Computed values

| compound | space group | system | theory | remark | result |
|---|---|---|---|---|---|
| cubic Ga3AlP4 | P-43m | rhodium substitutional on aluminum (Rh_Al), ordered phase of the alloy | DD-RSH-CAM | - | nearest-neighbour distance dNN of Rh (neighbour: P), charge -2 2.30 Å; off-center distance of the Rh dopant, charge state -2 0.20 Å |
| GaN (gallium mononitride) | - | indium-calcium pair (In_Ga–Ca_Ga), charge 0, spin 1/2, about C1 symmetry, nucleus: N with 4 Ga at 1.92 to 1.96 Å, 2.88 Å from the atom with the most spin | PBEsol on HSE06 geometries | - | a_iso(¹⁴N) 2.02 MHz; axial part b of the ¹⁴N hyperfine interaction (A∥ = a_iso + 2b) 3.15 MHz; e²Qq/h (¹⁴N) 0.25 MHz; N↑ − N↓ in the atom's Voronoi cell 0.059 electrons |
| Rh(EtCp)(cod) adsorbed on Rh(111) precovered with 7.6 O per nm² | - | 1.57 nm² cell, cod: 1,5-cyclooctadiene | rev-vdW-DF2 | includes a transfer of charge that depends on the cell, and is probably overstated; the layer has a lower arrangement that the search missed; the search may have missed a lower arrangement of the layer | net atoms-in-molecules (AIM) charge of the adsorbate 0.60 e; work function change upon adsorption, ΔΦ -1.75 eV; ω_max of the adsorbate (harmonic) 3151 cm^-1 |
| hexagonal Ru (elemental ruthenium) | P63/mmc | brittle cleavage along a (0001) sheet of Ga solutes occupying Ru lattice sites, Ga areal density 3.95 nm⁻², i.e. 1 per 4 in-plane primitive cells, uncharged cell, interlayer spacing 2.13 Å at the cut | PBEsol on rescaled r2SCAN geometries | the same calculation in r2SCAN missed its lab check; may be of another magnetic state | change in relaxed cleavage energy per gallium atom (energy of segregation from the crystal to the cleaved surface, negative means embrittlement) -1.40 eV; relative change in relaxed work of separation with respect to the pure crystal -14.6 % |
| rutile titanium(IV) oxide | P42/mnm | vacancy-gallium pair (V_O–Ga_Ti), charge +2, spin 1/2, about C1 symmetry, nucleus: O with 3 Ti at 1.90 to 2.01 Å, 2.77 Å from the atom with the most spin, mean of 2 alike | DD-PBE0 on HSE06 geometries | - | isotropic ¹⁷O HFCC -4.78 MHz; axial component of the ¹⁷O hyperfine tensor, (A∥ − A_iso)/2 -4.72 MHz; electric quadrupole interaction constant eQV_zz/h of O-17 1.58 MHz; N↑ − N↓ in the atom's Voronoi cell 0.027 electrons |
| amorphous InGaZnO_x (In/Ga/Zn molar ratio 2/3/1) | - | H atom (neighbours Ga at 1.53 Å (which has 3 O); nearest O at 2.55 and 2.57 Å) at interstitial H (charge -1; as H on metal; nearest metals Ga at 1.5 Å, Ga at 2.4 Å, Ga at 2.8 Å, Ga at 3.1 Å and Ga at 3.3 Å) | HSE06 on r2SCAN geometries | such values missed their lab check, which had only other elements; a learned potential made the glass; usually not the lowest form at this charge; includes a lasting rearrangement of the glass | C_Q (e²qQ/h) of ²H 0.084 MHz; electric-field-gradient (EFG) asymmetry η 0.11 |
| B-diniobium pentoxide | - | lead substitutional on niobium (Pb_Nb) | DD-RSH-CAM | this method missed its lab check | highest stable charge q 1 e; lowest thermodynamically stable charge state -3 e |
| amorphous indium gallium oxide with an atomic In:Ga ratio of 2:1 | - | O atom (bonded to 2 In and 1 Ga at 1.83 to 2.19 Å), quenched structure 3, no defects | r2SCAN with semicore states | such values missed their lab check; a learned potential made the glass | C_Q(¹⁷O) 5.33 MHz |
| monoclinic HfO2 | P21/c | Si on Hf's site next to interstitial Cu, charge 0, spin 1/2, about C1 symmetry, nucleus: O with 1 Cu at 2.08 Å and 3 Hf at 2.11 to 2.17 Å, 2.08 Å from the atom with the most spin | HSE06 | the sign means little, as η is near 1 | electric quadrupole interaction constant eQV_zz/h of O-17 -2.10 MHz; EFG asymmetry (Vxx − Vyy)/Vzz 0.90 |
| bare Co(0001) | - | surface Co atom (bonded to 9 Co, and to Cl of the adsorbate; 0.1 Å above the adsorbate-free surface's top heavy atom; one of 6 alike) beside intact adsorbed TiCl4, coverage 1.19 per nm² | r2SCAN ΔSCF on r2SCAN+rVV10 geometries | its lab check passed, but had no case like this; its calibration, in a metal, may not carry over; about the mean of a spin-split line | Co 2p3/2 binding energy (referenced to the Fermi level, calibrated to one measured line) 778.22 eV |
| hexagonal lanthanum sesquioxide | P-3m1 | carbon substitutional on oxygen (C_O), charge 0, spin 1, on the O site with 6 La at a mean 2.73 Å, about C2h symmetry, nucleus: La with 6 O at 2.34 to 2.74 Å and 1 C at 2.80 Å, 2.8 Å from the atom with the most spin, mean of 2 alike | HSE06 | the isotropic part lacks core polarization | isotropic HFCC for lanthanum-139 11.1 MHz; lanthanum-139 axial hyperfine parameter b (with A∥ = a + 2b) 7.37 MHz |
| monoclinic ZrO2 | P21/c | Mg on Zr's site next to Si on Zr's site, charge -1, spin 1/2, about C1 symmetry, nucleus: Mg with 7 O at 2.04 to 2.42 Å, part of the defect, 4.79 Å from the atom with the most spin | HSE06 | this charge is never the stable one; the isotropic part lacks core polarization | ²⁵Mg principal hyperfine coupling constant of smallest magnitude 0.01 MHz; intermediate-magnitude principal value of the ²⁵Mg hyperfine tensor 0.01 MHz; ²⁵Mg principal hyperfine coupling constant of largest magnitude -0.23 MHz |
| Si(100)-(2×1), with one F on each dimer atom | - | C atom (in C2H5; bonded to 2 H and C, and to Si of the surface) of reacted AlEt3 (split into C4H10AlF (with F from the slab, on F) and C2H5 (on Si)), coverage 0.85 per nm² | PBEsol ΔSCF on r2SCAN+rVV10 geometries | not checked against measurements; other products may be lower | C 1s BE shift from C bound to 2 H, C and Al in gas-phase TEAl 0.46 eV |
| 4H-carborundum | - | scandium substitutional on carbon (Sc_C), 4H polytype, Sc on the hexagonal C site and relaxed off it, resembling an interstitial next to a vacancy, q = +3, 2 unpaired electrons, carrier scattering excluded, averaged over directions | r2SCAN + T-matrix and Boltzmann transport | this method missed its lab check on dopants that give free carriers; the defect's scattering is probably a little low; leaves out scattering by the defect's spin or reorientation | phonon thermal conductivity at room temperature and a defect density of 1 × 10¹⁷ cm⁻³ 425 W m⁻¹ K⁻¹; lattice thermal conductivity (LTC) with 1 × 10^18 defects/cm^3 at room temperature 398 W m⁻¹ K⁻¹; lattice thermal conductivity κl (300 K, 1e19 defects/cm³) 292 W m⁻¹ K⁻¹; 300 K lattice thermal conductivity at a defect density of 1E20 cm-3 141 W m⁻¹ K⁻¹ |
| corundum (aluminum(III) oxide) | - | zirconium-germanium pair (Zr_Al–Ge_Al), charge +1, spin 1/2, about C3 symmetry, nucleus: Zr with 6 O at 2.04 to 2.08 Å, part of the defect, 2.74 Å from the atom with the most spin | HSE06 | this charge is never the stable one | ⁹¹Zr nuclear quadrupole coupling constant (NQCC) -23.0 MHz; EFG asymmetry (Vxx − Vyy)/Vzz 0.00; N↑ − N↓ in the atom's Voronoi cell 0.055 electrons; s-orbital spin population in the atom's PAW sphere 0.002 electrons; atomic p spin population ρp (PAW sphere) -0.001 electrons; d-orbital spin population in the atom's PAW sphere 0.035 electrons |
| tetragonal Ti2CN | I41/amd | one added atom of tantalum, ordered alloy, occupying one Ti site after displacing its Ti atom | r2SCAN | - | Ta Bader charge 2.09 e; magnetic moment on the Ta atom 0 μB; relaxation volume 24.8 Å3; closest Ta-C contact 2.12 Å; closest Ta-N contact 2.14 Å |